At the r²SCAN level, N on O's site in amorphous InGaZnO4 of low density (4.75 g/cm³) (charge -1, as a nitride ion, with N bonded to Zn at 1.89 Å, Zn at 1.94 Å, Zn at 1.95 Å, In at 2.04 Å) (remark: a learned potential made the glass) shows a highest harmonic wavenumber of the defect with the host atoms frozen of 718 1/cm and an AIM charge q(N) of that atom of -1.50 e.
According to r2SCAN on r2SCAN+rVV10 geometries, a surface Hf atom (bonded to 6 O, and to O of the adsorbate; 1.1 Å below the adsorbate-free surface's top heavy atom) beside reacted acetylacetone (enol) (split into C5H7O2 (on Hf) and H (on O)) on bare monoclinic-phase HfO2 (001) substrate (adsorption density 0.95 nm⁻²) (remark: the surface is metastable, as it has a lower form; other products may be lower) has a Bader atomic charge q(Hf) in the electronic ground state of 2.62 e and a net Bader charge of the core-ionized hafnium atom, core-hole charge included of 2.76 e.
According to r2SCAN on r2SCAN+rVV10 geometries, a Hf atom (in Cl2HHfS; bonded to 2 Cl and S, and to 2 O of the surface) of the adsorbed product of the step O-HfCl3* + H2S → O-HfCl2(SH)* + HCl (earlier: HfCl4 binds at O-H and loses Cl as HCl) on (101) face of alpha-cristobalite SiO2 carrying 4.9 hydroxyls per square nanometre as single silanols (adsorption density 0.61 nm⁻²) (remark: the product may have lower forms) has a Bader atomic charge q(Hf) in the electronic ground state of 2.42 e, a net Bader charge of the core-ionized hafnium atom, core-hole charge included of 2.44 e and a Bader electron gain ΔN of the adsorbate in response to core ionization (overestimates the transferred charge) of 0.29.
According to rev-vdW-DF2, SiH2N(C(CH3)(NCH3))(CH3)* → Me-amd* + SiH2* on the Ru(10-11) surface (Me-amd: N,N'-dimethylacetamidinate) (remark: not checked against measurements) has a reaction energy with each species adsorbed separately of -0.55 eV.